First-principles data

bare Ir(111) surface, ordered monolayer of the thiol C6H5F9S (R-SH → RS* + ½ H2, R = 1H,1H,2H,2H-perfluorohexyl), 2.62 molecules/nm², 1 per cell
functional: rev-vdW-DF2
remark: not checked against measurements
work function of the bare surface: 5.79 eV